Simulation summary

formula	method	remark	segregation energy of the defect from the CoSi2 lattice interior (negative = trapped at the boundary) [eV]
diffusion of the interstitial H along the Σ9 (221)[1-10] symmetric tilt grain boundary in fluorite CoSi2	PBEsol	not checked against measurements	-0.68